HSE06 on r2SCAN+rVV10 geometries gives erbium-doped tetragonal ZrO2 (space group P42/nmc) with Er on 6.25% of its cation sites and compensating vacancies on 1.56% of its O sites (clamped to the polar phase's (111) plane at +2% biaxial strain, in its own lowest orientation, one quasi-random Zr30Er2O63 cell) (remark: not checked against measurements; the tetragonal cell is distorted, and is tetragonal only on average; 4f levels left out) an E_HOMO − E_HOMO(polar Pca2_1 film), anion-aligned of -0.07 eV and an anion-aligned conduction band edge, with the polar Pca21 film's conduction band edge as zero of 0.62 eV.

DFT (PBEsol) gives a periodic (111) heterostructure of alternating CaTiO3 and CaHfO3 perovskite layers (1 and 1 cation planes in turn, stress-free, space group P21/c, pseudocubic axes a ≤ b ≤ c) (remark: the same calculation in r2SCAN+rVV10 missed its lab check) a soft-mode frequency along the a axis of 136 cm⁻¹, a soft-mode wavenumber along b of 178 cm⁻¹, a c-axis soft-mode frequency of 178 cm⁻¹, a proportion of the ionic dielectric response along a arising from the soft phonon of 0.13, a b-axis soft-mode contribution normalized to the b-axis ionic dielectric constant of 0.20 and a fraction of the c-axis ionic permittivity due to the soft mode of 0.20.

DD-r2SCAN predicts that a pair made of an In vacancy and a Si-on-In substitution in CuAu-I ordered InGaAs2 (#115) (an ordered alloy, in its lowest form at each charge) (remark: not checked against measurements) has a lowest of the three principal elastic dipole components, charge -1, Fermi level pinned to the VBM (positive = lattice dilation) of -23.4 eV, a middle eigenvalue of the elastic dipole tensor, charge state -1, E_F at the valence band maximum (positive for lattice expansion) of -13.9 eV and a largest principal value of the elastic dipole tensor in charge state -1 with the Fermi level at the VBM (positive for lattice expansion) of -13.4 eV.

DD-r2SCAN predicts that Ca on Ga's site next to a vacancy of O in beta-Ga2O3 (C2/m) (on the Ga site with 4 O neighbours at a mean 1.84 Å and the O site with 3 Ga neighbours at a mean 1.91 Å, net spin 2 μB at charge +3 and 1 μB at charge +2) has a configuration coordinate displacement ΔQ for the +3/+2 transition of 2.94 amu^½ Å and a largest single-atom relaxation between charge states +3 and +2 of 0.24 Å.

optB88-vdW//rev-vdW-DF2 gives AlH3(a) → AlH2(a) + H(a) on the Al-terminated (100) face of NiAl (remark: this method puts whole depositions too far uphill) a reaction energy E_rxn, non-interacting separate adsorbates of -0.06 eV.

DD-PBE0 on HSE06 geometries gives a pair made of a Zr-on-Hf substitution and a Ca-on-Hf substitution in baddeleyite-type HfO2 (charge -1, spin 1/2, about C1 symmetry, nucleus: Hf with 7 O at 2.03 to 2.27 Å, 3.99 Å from the atom with the most spin) (remark: this charge is never the stable one; the isotropic part lacks core polarization) a ¹⁷⁷Hf Fermi contact hyperfine interaction of 8.25 MHz and a ¹⁷⁷Hf dipolar HFC A_dip (A∥ = A_iso + 2A_dip) of 3.48 MHz.

PBEsol ΔSCF on r2SCAN geometries predicts that an added N atom (bonded to 4 W at 1.93 to 2.20 Å; in the electrode's outer plane that the polarization points towards) at N on O's site (in the electrode's outer plane that the polarization points towards) in a stack of slab of orthorhombic Hf0.5Zr0.5O2 between the (001) faces of two tungsten electrodes, with a further 6.0 O atoms per square nanometre (remark: atoms' shifts narrowly missed their lab check; one small model of the interface; the stack has a lower, rebuilt form; includes a wider rearrangement of the stack; atoms move off their sites; the oxide's binding energies are probably too high) has a N 1s BE (vs. E_F, calibrated to one measured line) of 397.80 eV.

r2SCAN meta-GGA gives an O atom (bonded to 2 Ga and 1 Zn; to 1 Ga and 2 Zn without the defect; 3.23 Å from the defect) at an O vacancy with one H 2.2 Å away (charge -1; as H on metal; the missing O was bonded to 2 Ga and 1 Zn; the metals nearest to the vacant site are Ga at 1.6 Å, Zn at 1.7 Å, Ga at 2.7 Å, Zn at 3.1 Å and Zn at 3.2 Å) in amorphous In-Ga-Zn-O (In:Ga:Zn = 1:1:2) (remark: not checked against measurements; a learned potential made the glass; metals trap two of the electrons, and in HSE06 such forms are almost never as stable as charge +1; includes a lasting rearrangement of the glass; without the cell's charged background, about 0.2 eV higher per unit of positive charge; with the core hole its sign may differ) an O 1s XPS binding energy shift (initial-state approximation) referenced to the mean of all O sites in the defect-free film of 0.08 eV and an O 1s binding energy shift in the initial-state approximation, relative to the same atom without the defect of 0.50 eV.

PBEsol on r2SCAN geometries predicts that Mg on Ru's site in Ru2Al3 (I4/mmm) (rich limits set by the pure elements or spontaneous vacancies, ignoring other compounds) (remark: not checked against measurements) has a solution energy of Mg under Ru-rich conditions, relative to bulk Mg of 1.92 eV and a solution energy of Mg under Al-rich conditions, relative to bulk Mg of 0.25 eV.

r2SCAN meta-GGA predicts that Al-doped polar orthorhombic HfO2 (Pca2₁) with Al on 12.5% of cation sites and charge-compensating vacancies on 3.12% of O sites ((111) film at -2% biaxial strain, one quasi-random Hf28Al4O62 cell, uniform polarization reversal with the polar and spacer layers swapping roles) (remark: the same calculation in r2SCAN+rVV10 missed its lab check; a more distorted form of the stress-free polar phase is lower; probably an upper bound; real films switch at far lower fields) has an intrinsic coercive field from max. dE/dP along the path, forward switching of 5.7 MV/cm and an intrinsic coercive field from the maximum slope of the switching path, backward of 9.1 MV/cm.

r2SCAN meta-GGA predicts that S on N's site next to interstitial N in wurtzite GaN (P63mc) (in its lowest form at each charge) (remark: the pair may not be bound; not checked against measurements) has a lowest of the three principal elastic dipole components, charge +1, Fermi level pinned to the VBM (positive = lattice dilation) of 20.5 eV, a middle eigenvalue of the elastic dipole tensor, charge state +1, E_F at the valence band maximum (positive for lattice expansion) of 23.5 eV and a largest principal value of the elastic dipole tensor in charge state +1 with the Fermi level at the VBM (positive for lattice expansion) of 33.8 eV.

r2SCAN+rVV10 predicts that the reaction O-H* + O-InMe2* → (O)2InMe* + CH4 (later ligand exchange; following O-H* + InMe3 → O-InMe2* + CH4; the grafted In is bonded to one O and one OH of the surface) on hydroxylated wurtzite ZnO(0001), with 5.6 bridging OH per nm² (1.08 nm² cell) (remark: the polar slab has an unscreened field) has a zero-point correction to the activation barrier from an intermediate of -0.15 eV.